At the PBEsol level, Sr$_{2}$Bi$_{2}$O$_{2}$Se$_{3}$ (C2/m) (under biaxial strain of +1.5% in the (001) plane) (remark: doubtful) shows a directionally averaged hole effective mass (harmonic mean) of 0.416 mₑ.
According to LDA, Ge2ZrSnO6 (P4/mmm) has a directionally averaged hole effective mass (harmonic mean) of 1.521 mₑ.
According to HSE06+D3, hexagonal HgO (remark: doubtful) has a directionally averaged hole effective mass (harmonic mean) of 1.632 mₑ.
At the LDA level, magnesium zinc oxide (Mg$_{4}$Zn$_{3}$O$_{7}$) (R$\bar{3}$m) (under 8 GPa pressure) shows a directionally averaged hole effective mass (harmonic mean) of 1.154 mₑ.
At the rVV10 level, CFN (Imm2) shows a directionally averaged hole effective mass (harmonic mean) of 3.662 mₑ.
At the r2SCAN+D3(BJ) level, ZnGa2S4 (P-3m1) (on the lattice of ZnIn2S4) shows a directionally averaged hole effective mass (harmonic mean) of 0.539 mₑ.
At the r²SCAN level, tungsten indium oxide (WInO$_{4}$) (P$\bar{3}$m1) (remark: doubtful) shows a directionally averaged hole effective mass (harmonic mean) of 3.105 mₑ.
At the PBEsol level, Be$_{2}$Zn$_{3}$Se$_{2}$Te$_{3}$ (R3m) shows a directionally averaged hole effective mass (harmonic mean) of 0.272 mₑ.